compound  system  theory  shortest bond from adsorbate C to surface Rh [Å]
hexafluoroacetylacetone (enol) adsorbed on bare Rh(111)  adsorbed without dissociation, 1.01/nm²  rev-vdW-DF2  2.10